Computed values

r2SCAN+D3(BJ) run on In₂Si₂TeS₅ (Cm, monoclinic) finished: mean distance from Te to its nearest neighbour = 2.487 Å, mean distance from S to its nearest neighbour = 2.137 Å
r2SCAN run on Rb₃CsCl₈ (Cm, monoclinic), on the lattice of CsRb3Br8 finished: calculated band gap = 2.51 eV
HSE06 run on Sn₂NaCsSb₂ (P3̄m1, trigonal) finished: density of states within about 0.2 eV of the Fermi level = 0.434 states/eV per atom
vdW-DF-cx run on Ni₂FeMn₃ (P4/mmm, tetragonal), -1.5% biaxial strain in the (110) plane (remark: doubtful: the cells may be in different spin or electronic states, so their differences needn't come from the stated change) finished: net magnetic moment = 1.98 μB/atom